| compound | symmetry | functional | result |
|---|---|---|---|
| CaRuAsF | P4/nmm, no. 129 | r2SCAN | Ca 3d PDOS at E$_F$ (states/eV/Ca atom) 0.054; Ru 4d PDOS at E$_F$ (states/eV/Ru atom) 0.69; As 4s PDOS at E$_F$ (states/eV/As atom) 0.001; As 4p PDOS at E$_F$ (states/eV/As atom) 0.12; F 2p PDOS at E$_F$ (states/eV/F atom) 0.003 |
| Y$_6$InGe$_2$Se$_3$ | C2/m, no. 12 | r2SCAN+rVV10 | Y 4d PDOS at E$_F$ (states/eV/Y atom) 0.43; In 5s PDOS at E$_F$ (states/eV/In atom) 0.004; In 5p PDOS at E$_F$ (states/eV/In atom) 0.75; Ge 4s PDOS at E$_F$ (states/eV/Ge atom) 0.005; Ge 4p PDOS at E$_F$ (states/eV/Ge atom) 0.26; Se 4p PDOS at E$_F$ (states/eV/Se atom) 0.041 |
| Sr8PdIn2 | C2/m | r2SCAN | Sr 4d PDOS at E$_F$ (states/eV/Sr atom) 0.60; Pd 4d PDOS at E$_F$ (states/eV/Pd atom) 0.084; In 5s PDOS at E$_F$ (states/eV/In atom) 0.017; In 5p PDOS at E$_F$ (states/eV/In atom) 0.62 |
| LaCuAl | C2/m, no. 12 | r2SCAN | La 5d PDOS at E$_F$ (states/eV/La atom) 1.04; La 4f PDOS at E$_F$ (states/eV/La atom) 0.12; Cu 3d PDOS at E$_F$ (states/eV/Cu atom) 0.087; Al 3p PDOS at E$_F$ (states/eV/Al atom) 0.45 |
| ZrNbCu2Sn4 | P4mm | r2SCAN | Zr 4d PDOS at E$_F$ (states/eV/Zr atom) 0.55; Nb 4d PDOS at E$_F$ (states/eV/Nb atom) 0.69; Cu 3d PDOS at E$_F$ (states/eV/Cu atom) 0.049; Sn 5s PDOS at E$_F$ (states/eV/Sn atom) 0.008; Sn 5p PDOS at E$_F$ (states/eV/Sn atom) 0.11 |
| Ga$_5$Al$_7$ | C2/m, no. 12 | r2SCAN | Ga 4s PDOS at E$_F$ (states/eV/Ga atom) 0.11; Ga 4p PDOS at E$_F$ (states/eV/Ga atom) 0.24; Al 3p PDOS at E$_F$ (states/eV/Al atom) 0.23 |
| YHfNi$_2$As$_2$ | P6$_3$/mmc, no. 194 | r2SCAN | Y 4d PDOS at E$_F$ (states/eV/Y atom) 0.33; Hf 5d PDOS at E$_F$ (states/eV/Hf atom) 0.58; Ni 3d PDOS at E$_F$ (states/eV/Ni atom) 0.44; As 4s PDOS at E$_F$ (states/eV/As atom) 0.005; As 4p PDOS at E$_F$ (states/eV/As atom) 0.17 |
| Nb2Rh5Si | Pbam | r2SCAN | Nb 4d PDOS at E$_F$ (states/eV/Nb atom) 1.48; Rh 4d PDOS at E$_F$ (states/eV/Rh atom) 0.50; Si 3p PDOS at E$_F$ (states/eV/Si atom) 0.18 |